Computed values

PtSnF6 (space group R-3) was studied in r2SCAN+rVV10, where its formation enthalpy equals -1.89 eV/atom.
TiReTc (space group P-3m1) was studied in r2SCAN, where its atomic volume equals 14.7 Å^3/atom.